tetragonal InAgGeO<sub>4</sub> (space group I-4, #82), (100) slab, 13.5 Å thick layer
functional: r2SCAN meta-GGA
calculated direct band gap: 1.145 eV

tetragonal HfMoSi<sub>4</sub> (hafnium molybdenum silicide) (space group P4/mmm, #123)
functional: r2SCAN meta-GGA
volume per atom: 14.6 Å³ per atom

tetragonal SrLa<sub>4</sub>Se<sub>5</sub> (strontium lanthanum selenide) (space group I4/mmm, #139)
functional: HSE06 hybrid DFT
electronic density of states near the Fermi level (within about 0.2 eV): 0.417 states/eV per atom

tetragonal CuCa<sub>3</sub>N<sub>2</sub>O (space group P4/mmm, #123), (110) slab, 12.3 Å thick layer
functional: HISS
calculated energy band gap: 0.00 eV